DFT results

Gd2OSeF2 (space group P63/m) | r2SCAN | rms displacement of F along c at 298 K: 0.087 angstrom | root-mean-square displacement of fluorine perpendicular to the c axis at 298 K: 0.092 angstrom
rhombohedral LuZnPO (space group R-3m) | r2SCAN | rms displacement of O along c at 298 K: 0.072 angstrom | root-mean-square displacement of oxygen perpendicular to the c axis at 298 K: 0.080 angstrom